{"formula": "a-Ga-Zn-O (cation ratio Ga:Zn = 1:5)", "case": "Zn atom (bonded to 4 O at 1.97 to 2.02 Å), defect-free, quenched sample 7", "xc": "HSE06 on r2SCAN geometries", "remark": "such values missed their lab check; a learned potential made the glass", "quadrupole coupling C_Q of ⁶⁷Zn [MHz]": 19.4}
{"formula": "amorphous In-Ga-Zn oxide (In:Ga:Zn = 1:3:6)", "case": "Zn atom (bonded to 4 O at 1.93 to 2.03 Å) (the lower in coupling of 2 such), defect-free, quenched sample 8", "xc": "HSE06 on r2SCAN geometries", "remark": "such values missed their lab check; a learned potential made the glass", "quadrupole coupling C_Q of ⁶⁷Zn [MHz]": -20.0}
{"formula": "a-In-Zn-O (cation ratio In:Zn = 1:2)", "case": "Zn atom (bonded to 4 O; to 5 O without the defect; 3.29 Å from the defect) at an O vacancy holding two H (charge 0; as two H on metals; the missing O was bonded to 1 In and 3 Zn; nearest metals Zn at 1.9 Å, Zn at 2.0 Å, In at 2.1 Å, Zn at 2.7 Å and Zn at 2.9 Å)", "xc": "LAK on r2SCAN geometries", "remark": "such values missed their lab check; a learned potential made the glass", "quadrupole coupling C_Q of ⁶⁷Zn [MHz]": 20.2}
{"formula": "a-Ga-Zn-O (cation ratio Ga:Zn = 1:1)", "case": "Zn atom (bonded to 4 O; 2.31 Å from the defect) at interstitial H (charge +1; as a hydroxyl; nearest metals Zn at 2.3 Å, Zn at 2.3 Å, Ga at 2.4 Å, Zn at 2.5 Å and Ga at 3.0 Å)", "xc": "HSE06 on r2SCAN geometries", "remark": "such values missed their lab check; a learned potential made the glass", "quadrupole coupling C_Q of ⁶⁷Zn [MHz]": 23.7}
{"formula": "a-Ga-Zn-O (cation ratio Ga:Zn = 2:1)", "case": "Zn atom (bonded to 4 O at 1.89 to 2.00 Å), defect-free, quenched sample 8", "xc": "HSE06 on r2SCAN geometries", "remark": "such values missed their lab check; a learned potential made the glass; the sign means little, as η is near 1", "quadrupole coupling C_Q of ⁶⁷Zn [MHz]": 20.7}
{"formula": "a-In-Zn-O (cation ratio In:Zn = 1:5)", "case": "Zn atom (neighbours O at 1.93, 1.96 and 2.01 Å; H at 1.75 Å; nearest metal Zn at 2.85 Å; 1.75 Å from the defect) at an O vacancy holding one H (charge +1; as H on metal; the missing O was bonded to 2 In and 2 Zn; nearest metals Zn at 2.0 Å, Zn at 2.0 Å, In at 2.2 Å, In at 2.9 Å and Zn at 3.2 Å)", "xc": "DFT-r2SCAN", "remark": "such values missed their lab check; a learned potential made the glass", "quadrupole coupling C_Q of ⁶⁷Zn [MHz]": 7.5, "field-gradient asymmetry η": 0.66}